DFT results

crystal & symmetry & system & method & result & lab value \\
\hline
ordered YZrZn$_{0.5}$Cd$_{1.5}$ & I4mm & - & DFT-r2SCAN & formation energy per atom -0.2 eV atom⁻¹ & - \\
SiC & Imm2 & -0.8% biaxial strain in the (100) plane & GFN1-xTB (tight binding) & theoretical bandgap energy 1.4 eV & unstrained SiC (α, P63mc): band gap 3.03 eV (0 K, indirect) \\